r2SCAN+rVV10 run on BiSb3S6 (space group No. 11) finished: B/G = 2.02, longitudinal wave velocity = 3.35 km s⁻¹, transverse speed of sound = 1.83 km s⁻¹, Debye velocity = 2.04 km s⁻¹, θ_D = 208 K, lower limit of lattice thermal conductivity = 0.46 W m-1 K-1
r2SCAN run on SnPd3Sr2 (space group No. 166) (remark: metallic, and in good metals electrons carry most of the heat) finished: B/G = 3.07, longitudinal wave velocity = 3.80 km s⁻¹, transverse speed of sound = 1.81 km s⁻¹, Debye velocity = 2.03 km s⁻¹, θ_D = 216 K, lower limit of lattice thermal conductivity = 0.53 W m-1 K-1
r2SCAN run on uranium borocarbide (space group No. 63) (remark: metallic, and in good metals electrons carry most of the heat) finished: B/G = 1.32, longitudinal wave velocity = 5.63 km s⁻¹, transverse speed of sound = 3.46 km s⁻¹, Debye velocity = 3.81 km s⁻¹, θ_D = 494 K, lower limit of lattice thermal conductivity = 1.3 W m-1 K-1
r2SCAN run on Ti2Co3Pt3 (space group Pmmm) (remark: metallic, and in good metals electrons carry most of the heat) finished: B/G = 1.80, longitudinal wave velocity = 5.30 km s⁻¹, transverse speed of sound = 2.99 km s⁻¹, Debye velocity = 3.33 km s⁻¹, θ_D = 417 K, lower limit of lattice thermal conductivity = 1.1 W m-1 K-1
r2SCAN run on Ba2RhPtGa6 (space group R-3m) (remark: metallic, and in good metals electrons carry most of the heat) finished: B/G = 1.93, longitudinal wave velocity = 4.23 km s⁻¹, transverse speed of sound = 2.34 km s⁻¹, Debye velocity = 2.61 km s⁻¹, θ_D = 276 K, lower limit of lattice thermal conductivity = 0.63 W m-1 K-1
r2SCAN+U+rVV10 run on thallium manganese chloride (space group No. 62) finished: B/G = 2.29, longitudinal wave velocity = 3.12 km s⁻¹, transverse speed of sound = 1.64 km s⁻¹, Debye velocity = 1.84 km s⁻¹, θ_D = 188 K, lower limit of lattice thermal conductivity = 0.42 W m-1 K-1
r2SCAN run on AuPd2Mg3Sc3 (space group No. 189) (remark: metallic, and in good metals electrons carry most of the heat) finished: B/G = 6.50, longitudinal wave velocity = 4.21 km s⁻¹, transverse speed of sound = 1.50 km s⁻¹, Debye velocity = 1.71 km s⁻¹, θ_D = 189 K, lower limit of lattice thermal conductivity = 0.55 W m-1 K-1
r2SCAN+rVV10 run on dithionitronium hexafluoroarsenate (space group No. 12) finished: B/G = 2.80, longitudinal wave velocity = 3.14 km s⁻¹, transverse speed of sound = 1.54 km s⁻¹, Debye velocity = 1.73 km s⁻¹, θ_D = 209 K, lower limit of lattice thermal conductivity = 0.57 W m-1 K-1
r2SCAN run on SrMg8Al4 (space group I4/mmm) (remark: metallic, and in good metals electrons carry most of the heat) finished: B/G = 1.55, longitudinal wave velocity = 6.24 km s⁻¹, transverse speed of sound = 3.68 km s⁻¹, Debye velocity = 4.07 km s⁻¹, θ_D = 433 K, lower limit of lattice thermal conductivity = 0.96 W m-1 K-1
r2SCAN run on Ir2Ba3O9 (space group No. 167) finished: B/G = 2.47, longitudinal wave velocity = 3.99 km s⁻¹, transverse speed of sound = 2.05 km s⁻¹, Debye velocity = 2.29 km s⁻¹, θ_D = 279 K, lower limit of lattice thermal conductivity = 0.75 W m-1 K-1
r2SCAN run on Sn2In3Mg2 (space group No. 2) (remark: metallic, and in good metals electrons carry most of the heat) finished: B/G = 5.69, longitudinal wave velocity = 3.07 km s⁻¹, transverse speed of sound = 1.16 km s⁻¹, Debye velocity = 1.31 km s⁻¹, θ_D = 134 K, lower limit of lattice thermal conductivity = 0.35 W m-1 K-1
r2SCAN run on Ga3PdZr2 (space group No. 8) (remark: metallic, and in good metals electrons carry most of the heat) finished: B/G = 2.06, longitudinal wave velocity = 5.24 km s⁻¹, transverse speed of sound = 2.84 km s⁻¹, Debye velocity = 3.17 km s⁻¹, θ_D = 364 K, lower limit of lattice thermal conductivity = 0.90 W m-1 K-1
r2SCAN run on ordered LaPdSb0.5As0.5 (space group No. 187) (remark: metallic, and in good metals electrons carry most of the heat) finished: B/G = 2.57, longitudinal wave velocity = 4.15 km s⁻¹, transverse speed of sound = 2.10 km s⁻¹, Debye velocity = 2.35 km s⁻¹, θ_D = 243 K, lower limit of lattice thermal conductivity = 0.56 W m-1 K-1
r2SCAN run on Hf5K4O12 (space group No. 164) finished: B/G = 2.24, longitudinal wave velocity = 5.85 km s⁻¹, transverse speed of sound = 3.09 km s⁻¹, Debye velocity = 3.46 km s⁻¹, θ_D = 424 K, lower limit of lattice thermal conductivity = 1.1 W m-1 K-1
r2SCAN run on CaSc5Al3 (space group P63/mcm) (remark: metallic, and in good metals electrons carry most of the heat) finished: B/G = 1.34, longitudinal wave velocity = 6.68 km s⁻¹, transverse speed of sound = 4.08 km s⁻¹, Debye velocity = 4.51 km s⁻¹, θ_D = 477 K, lower limit of lattice thermal conductivity = 1.0 W m-1 K-1
r2SCAN run on OsSm3 (space group No. 62) (remark: metallic, and in good metals electrons carry most of the heat) finished: B/G = 2.43, longitudinal wave velocity = 3.11 km s⁻¹, transverse speed of sound = 1.61 km s⁻¹, Debye velocity = 1.80 km s⁻¹, θ_D = 176 K, lower limit of lattice thermal conductivity = 0.38 W m-1 K-1
r2SCAN+U run on FeTi5P6O24 (space group No. 1) finished: B/G = 3.73, longitudinal wave velocity = 7.41 km s⁻¹, transverse speed of sound = 3.29 km s⁻¹, Debye velocity = 3.71 km s⁻¹, θ_D = 479 K, lower limit of lattice thermal conductivity = 1.5 W m-1 K-1
r2SCAN run on Co2FeB (space group No. 62) (remark: metallic, and in good metals electrons carry most of the heat) finished: B/G = 2.08, longitudinal wave velocity = 6.90 km s⁻¹, transverse speed of sound = 3.74 km s⁻¹, Debye velocity = 4.17 km s⁻¹, θ_D = 586 K, lower limit of lattice thermal conductivity = 1.8 W m-1 K-1
r2SCAN run on Ag2AlCr2S6 (space group C2/m) finished: B/G = 3.96, longitudinal wave velocity = 4.60 km s⁻¹, transverse speed of sound = 2.00 km s⁻¹, Debye velocity = 2.26 km s⁻¹, θ_D = 247 K, lower limit of lattice thermal conductivity = 0.64 W m-1 K-1
r2SCAN+rVV10 run on Be(NO3)2·4H2O (space group No. 122) finished: B/G = 2.73, longitudinal wave velocity = 4.74 km s⁻¹, transverse speed of sound = 2.35 km s⁻¹, Debye velocity = 2.64 km s⁻¹, θ_D = 371 K, lower limit of lattice thermal conductivity = 1.2 W m-1 K-1
r2SCAN+U run on melilite-type MnBa2Si2O7 finished: B/G = 2.31, longitudinal wave velocity = 5.61 km s⁻¹, transverse speed of sound = 2.94 km s⁻¹, Debye velocity = 3.29 km s⁻¹, θ_D = 391 K, lower limit of lattice thermal conductivity = 1.0 W m-1 K-1
r2SCAN+U+rVV10 run on Ta2CoF12 (space group No. 2) finished: B/G = 1.41, longitudinal wave velocity = 2.98 km s⁻¹, transverse speed of sound = 1.80 km s⁻¹, Debye velocity = 1.99 km s⁻¹, θ_D = 251 K, lower limit of lattice thermal conductivity = 0.66 W m-1 K-1
r2SCAN run on IrRhBaO6 (space group No. 149) finished: B/G = 2.80, longitudinal wave velocity = 4.63 km s⁻¹, transverse speed of sound = 2.28 km s⁻¹, Debye velocity = 2.56 km s⁻¹, θ_D = 309 K, lower limit of lattice thermal conductivity = 0.84 W m-1 K-1
r2SCAN run on CoFe3 (space group No. 2) (remark: metallic, and in good metals electrons carry most of the heat) finished: B/G = 1.93, longitudinal wave velocity = 6.37 km s⁻¹, transverse speed of sound = 3.53 km s⁻¹, Debye velocity = 3.93 km s⁻¹, θ_D = 518 K, lower limit of lattice thermal conductivity = 1.5 W m-1 K-1